Simulation summary

With PBE, we obtain for MnTe (P6₃/mmc) a Fermi velocity averaged over the Fermi surface of 3.288 10⁵ m/s and a largest single-site spin moment (m_max) of 4.221 μ_B. Experimentally, it has an ordered moment of 5 μB (NiAs type, for Mn).
Calculations on NiPt₂Co (Cmmm) (-1% (010) biaxial strain) with PET-OMat-S (machine-learned potential) yield an atomic volume of 13.2 Å³ per atom.